DFT results

* a-InGaZnO (In:Ga:Zn = 3:2:1), H atom (neighbours Ga at 1.69 Å (which has 4 O), In at 1.91 Å (5 O); nearest O at 2.51 and 2.60 Å) at an O vacancy with one H 6.8 Å away (charge +1; as H on metal; the missing O was bonded to 2 In, 1 Ga and 1 Zn; the metals nearest to the vacant site are Zn at 1.9 Å, In at 1.9 Å, Ga at 2.3 Å, In at 2.5 Å and In at 3.4 Å): HSE06 on r²SCAN geometries (remark: such values missed their lab check, which had only other elements; a learned potential made the glass; includes a lasting rearrangement of the glass) quadrupole coupling C_Q of ²H 0.071 MHz, field-gradient asymmetry η 0.15
* amorphous Ga-Zn oxide (Ga:Zn = 1:5), H atom (neighbours Zn at 1.70 Å (which has 3 O), Zn at 1.71 Å (3 O); nearest O at 2.88 and 2.88 Å) at an O vacancy holding two H (charge 0; as two H on metals; the missing O was bonded to 1 Ga and 3 Zn; nearest metals Ga at 1.8 Å, Zn at 2.0 Å, Zn at 2.7 Å, Zn at 2.8 Å and Zn at 3.1 Å): LAK on r²SCAN geometries (remark: such values missed their lab check, which had only other elements; a learned potential made the glass) quadrupole coupling C_Q of ²H 0.053 MHz, field-gradient asymmetry η 0.50
* a-InGaZnO (In:Ga:Zn = 1:4:1), H atom (of a hydroxyl; nearest O at 1.002 and 1.77 Å; its O has Ga at 1.97 Å (which has 4 O), Ga at 2.04 Å (4 O), Zn at 2.09 Å (4 O)) at interstitial H (charge -1; as a hydroxyl; nearest metals Ga at 2.3 Å, Zn at 2.6 Å, Ga at 2.6 Å, In at 2.8 Å and Zn at 2.9 Å): LAK on r²SCAN geometries (remark: such values missed their lab check, which had only other elements; a learned potential made the glass; metals trap two of the electrons, and in HSE06 such forms are almost never as stable as charge +1; includes a lasting rearrangement of the glass) quadrupole coupling C_Q of ²H 0.194 MHz, field-gradient asymmetry η 0.06
* amorphous InGaZnO$_4$ cooled from the melt at 3 K/ps, H atom (neighbours Ga at 1.70 Å (which has 3 O), Zn at 1.79 Å (3 O), In at 2.41 Å (5 O); nearest O at 2.76 and 2.84 Å) at an O vacancy holding one H (charge +1; as H on metal; the missing O was bonded to 1 In, 1 Ga and 1 Zn; nearest metals Ga at 1.9 Å, Zn at 1.9 Å, In at 2.2 Å, Ga at 3.5 Å and Ga at 3.5 Å): LAK on r²SCAN geometries (remark: such values missed their lab check, which had only other elements; a learned potential made the glass) quadrupole coupling C_Q of ²H 0.058 MHz, field-gradient asymmetry η 0.59
* a-InGaZnO (In:Ga:Zn = 3:1:2), H atom (neighbours Zn at 1.70 Å (which has 3 O), In at 1.91 Å (5 O), In at 2.18 Å (5 O); nearest O at 2.41 and 2.47 Å) at interstitial H (charge -1; as H on metal; nearest metals Zn at 1.7 Å, In at 1.9 Å, In at 2.2 Å, In at 2.8 Å and In at 3.2 Å): r²SCAN (remark: such values missed their lab check, which had only other elements; a learned potential made the glass; usually not the lowest form at this charge) quadrupole coupling C_Q of ²H -0.038 MHz, field-gradient asymmetry η 0.83
* amorphous Ga-Zn-O with Ga:Zn = 5:1, H atom (of a hydroxyl; nearest O at 0.972 and 1.89 Å; its O has Ga at 1.97 Å (which has 4 O), Ga at 2.22 Å (5 O), Zn at 2.22 Å (5 O)) at interstitial H (charge -1; as a hydroxyl; nearest metals Ga at 2.2 Å, Zn at 2.5 Å, Ga at 2.5 Å, Ga at 2.7 Å and Ga at 3.1 Å): r²SCAN (remark: such values missed their lab check, which had only other elements; a learned potential made the glass; metals trap two of the electrons; includes a lasting rearrangement of the glass) quadrupole coupling C_Q of ²H 0.268 MHz, field-gradient asymmetry η 0.06
* amorphous In-Zn-O with In:Zn = 1:2, H atom (neighbours Zn at 1.63 Å (which has 3 O), Zn at 1.70 Å (3 O); nearest O at 2.48 and 2.68 Å) at an O vacancy holding one H (charge -1; as H on metal; the missing O was bonded to 5 Zn; nearest metals Zn at 1.8 Å, Zn at 1.9 Å, Zn at 2.1 Å, Zn at 2.2 Å and Zn at 2.3 Å): LAK on r²SCAN geometries (remark: such values missed their lab check, which had only other elements; a learned potential made the glass; it may ionize in a larger cell; metals trap two of the electrons, and in HSE06 such forms are almost never as stable as charge +1) quadrupole coupling C_Q of ²H 0.062 MHz, field-gradient asymmetry η 0.60
* amorphous In-Zn oxide (In:Zn = 2:1), H atom (of a hydroxyl; nearest O at 0.975 and 2.27 Å; its O has In at 2.21 Å (which has 5 O), In at 2.25 Å (6 O), In at 2.45 Å (6 O)) at interstitial H (charge +1; as a hydroxyl; nearest metals In at 2.6 Å, In at 2.6 Å, In at 2.6 Å, In at 2.7 Å and Zn at 2.8 Å): HSE06 on r²SCAN geometries (remark: such values missed their lab check, which had only other elements; a learned potential made the glass; includes a lasting rearrangement of the glass) quadrupole coupling C_Q of ²H 0.271 MHz, field-gradient asymmetry η 0.03